## BeCd₅S₅Se in Cm, no. 8
r2SCAN results
average of the 4 shortest interatomic distances from the Be site: 2.250 angstrom

## Be₄CdSTe₆Zn₂ in Cm, no. 8
r2SCAN results
average of the 4 shortest interatomic distances from the Be site: 2.430 angstrom

## BeHg3TeSe3 in Cm
PBEsol results
average of the 4 shortest interatomic distances from the Be site: 2.378 angstrom